Simulation summary

cyclohexa-1,3-diene on the Rh(100) surface, 1.16 nm² cell, chd: 1,3-cyclohexadiene | r2SCAN+rVV10//rev-vdW-DF2 (remark: not checked against measurements; at best metastable in rev-vdW-DF2; a forced packing, past saturation) | mean adsorption energy per adsorbate (negative if bound) (5.2 per nm²) -0.60 eV